Calculated properties

Calculations on TlZrCo2 [Fm-3m, cubic] with r2SCAN yield a calculated density of 10.74 g/cm^3, an E_compound − E_competing phases of 137 meV/atom, an E_coh of 4.36 eV atom⁻¹ and a DOS at the Fermi level of 0.30 per eV per atom.
With r2SCAN, we obtain for GaCrF6 [R-3] an enthalpy of formation of -3.0 eV atom⁻¹.
Calculations on Pd2NiMn3As3 [Amm2, orthorhombic] with r2SCAN yield a largest atomic magnetic moment of 4.00 μB, a saturation magnetization of 0.00 T, an absolute spin polarisation at the Fermi level of 0.0 % and an energy of the lowest non-ferromagnetic order relative to the ferromagnetic state of -5.7 meV per magnetic atom.
Calculations on FeMn3Ba2As4 [Pmma, orthorhombic] with r2SCAN yield an enthalpy of formation of -0.9 eV atom⁻¹.